First-principles data

At the PBEsol level, Hg2Cu2La (space group Fmmm, orthorhombic) shows a unit-cell edge length a of 5.972 Å, a cell parameter along the b axis of 5.982 Å, a unit-cell parameter c of 11.37 Å, a ρ of 10.91 g/cc, a mean nearest-neighbor separation of 2.656 Å and an average bond length from Hg to its 4 closest atoms of 2.695 Å.
At the PBEsol level, Ca3SSe2 (space group P-3m1, trigonal) shows a reciprocal of the direction-averaged inverse hole effective mass of 0.422 m0, an isotropic shear modulus μ (Hill approximation) of 37.01 GPa, a Young's modulus (Voigt–Reuss–Hill average) of 90.72 GPa, a C11 of 101.7 GPa and a C12 of 28.16 GPa.